First-principles data

| Crystal | Symmetry | Case | Functional | Average outward movement of the atoms coordinating the defect site [Å] | Maximum host-atom displacement [Å] |
|---|---|---|---|---|---|
| W4Ta3 | No. 146 | W_Ta^{0}, 35-atom cell | r2SCAN | -0.011 | 0.028 |
| MgScAlO4 | R3m | neutral Mg vacancy, under +0.5% of biaxial strain in the (0001) plane (on the ordered crystal's own axes), 28-atom cell | PBE | 0.147 | 0.164 |
| TiZr2HfO8 | No. 8 | V_O^{0} (site 7 of 8), 36-atom cell | r2SCAN | 0.024 | 0.100 |
| Sn3HfS8 | No. 166 | V_S^{0} (next to 3 Sn), 24-atom cell | PBE | 0.061 | 0.543 |
| TaAlB4 | Pmmm | neutral B vacancy (site 1 of 2), 24-atom cell | PBE | 0.052 | 0.133 |
| AlB5As6 | Pm | neutral B vacancy (site 4 of 5), 24-atom cell | PBEsol | -0.037 | 0.122 |
| α-thorium disilicide | - | V_Th^{0}, 30-atom cell | r2SCAN | -0.026 | 0.036 |
| manganous oxide (MnO) | No. 166 | V_Mn^{0}, 28-atom cell | PBEsol | 0.248 | 0.267 |
| Bi2Sb2STe5 | No. 1 | V_Te^{0} (site 5 of 5), 30-atom cell | PBEsol | -0.145 | 0.356 |
| WGeSi | Cmcm | neutral Ge-on-Si antisite, 36-atom cell | PBEsol | 0.023 | 0.028 |
| PdPt2IrSi4 | No. 6 | V_Si^{0} (site 3 of 4), under +2% of biaxial strain in the (001) plane (on the ordered crystal's own axes), 32-atom cell | PBE | 0.004 | 0.155 |
| HfTiCN | No. 160 | V_C^{0} (next to 6 Ti), 32-atom cell | PBEsol | 0.102 | 0.119 |